Q: What does rev-vdW-DF2 give for the Si/Ti-terminated (131) surface of C54-structured TiSi2 containing one Br-on-Si point defect at a depth of 2.8 Å (unit cell with a < b < c)?
A: The Δz of Br from the topmost clean-surface atoms (positive outward) is -2.76 Å, the Br off-centering distance is 0.07 Å, the distance between Br and the closest Ti atom is 2.55 Å, the distance between Br and the closest Si atom is 2.74 Å, the q_Bader(Br) is -0.73 e and the largest host-lattice atomic displacement u_max is 0.46 Å.